Calculated properties

According to PBEsol on HSE06 geometries, a complex of antisite gallium on the arsenic sublattice and a nitrogen atom occupying an arsenic lattice site (GaAs–NAs) in gallium monoarsenide (charge +1, spin 1/2, about C1 symmetry, nucleus: As with 4 Ga at 2.44 to 2.54 Å, 3.83 Å from the atom with the most spin) (remark: the isotropic part lacks core polarization; in a test radical the isotropic part was over 25% off the all-electron value) has an isotropic ⁷⁵As hyperfine coupling a of 39.9 MHz and an axial ⁷⁵As hyperfine coupling b (A∥ = a + 2b) of 19.8 MHz.